Within hybrid DFT (HSE06), Ba on Hf's site next to C on O's site in monoclinic HfO2 (P21/c) (charge +1, spin 1/2, on the O site with 3 Hf at a mean 2.08 Å, about C1 symmetry, nucleus: O with 1 C at 1.40 Å and 3 Hf at 2.23 to 2.40 Å, 1.4 Å from the atom with the most spin) (remark: this charge is never the stable one) is found to have a principal component of A(¹⁷O) with the smallest absolute value of 0.79 MHz, a ¹⁷O HFC principal value Aii (second largest in magnitude) of -0.80 MHz, an oxygen-17 hyperfine interaction tensor eigenvalue farthest from zero of -53.8 MHz and a core spin-polarisation contribution to A_iso(¹⁷O) of 13.0 MHz.
S on O's site next to Sn on Si's site in alpha-quartz SiO2 (P3221) (charge +3, spin 1/2, about C1 symmetry, nucleus: O with 2 Si at 1.59 to 1.63 Å, 3.91 Å from the atom with the most spin) was studied in hybrid DFT (HSE06), where its principal component of A(¹⁷O) with the smallest absolute value equals -0.89 MHz, its ¹⁷O HFC principal value Aii (second largest in magnitude) equals -0.94 MHz, its oxygen-17 hyperfine interaction tensor eigenvalue farthest from zero equals -3.31 MHz and its core spin-polarisation contribution to A_iso(¹⁷O) equals 0.49 MHz.
An Al–Hf defect pair (Al(Zr)–Hf(Zr)) in monoclinic zirconium(IV) oxide (P21/c) (charge 0, spin 1/2, about C1 symmetry, nucleus: O with 3 Zr at 2.03 to 2.18 Å, 2.97 Å from the atom with the most spin) was studied in hybrid DFT (HSE06) (remark: a lower, rearranged state exists), where its principal component of A(¹⁷O) with the smallest absolute value equals 0.16 MHz, its ¹⁷O HFC principal value Aii (second largest in magnitude) equals 0.42 MHz, its oxygen-17 hyperfine interaction tensor eigenvalue farthest from zero equals -10.4 MHz and its core spin-polarisation contribution to A_iso(¹⁷O) equals 2.87 MHz.
Ni in an interstitial position in α-aluminum(III) oxide (R-3c) (charge -1, spin 1/2, about C1 symmetry, nucleus: O with 3 Al at 1.81 to 1.94 Å and 1 Ni at 1.98 Å, 1.98 Å from the atom with the most spin) was studied in hybrid DFT (HSE06) (remark: this charge is never the stable one), where its principal component of A(¹⁷O) with the smallest absolute value equals -101 MHz, its ¹⁷O HFC principal value Aii (second largest in magnitude) equals -101 MHz, its oxygen-17 hyperfine interaction tensor eigenvalue farthest from zero equals -133 MHz and its core spin-polarisation contribution to A_iso(¹⁷O) equals 6.85 MHz.
Cd on the Mg site in magnesium monoxide (charge +1, spin 1/2, about D2h symmetry, nucleus: O with 6 Mg at 2.07 to 2.12 Å, 2.94 Å from the atom with the most spin, mean of 4 alike) was studied in hybrid DFT (HSE06), where its principal component of A(¹⁷O) with the smallest absolute value equals 0.84 MHz, its ¹⁷O HFC principal value Aii (second largest in magnitude) equals 0.88 MHz, its oxygen-17 hyperfine interaction tensor eigenvalue farthest from zero equals -3.55 MHz and its core spin-polarisation contribution to A_iso(¹⁷O) equals 1.15 MHz.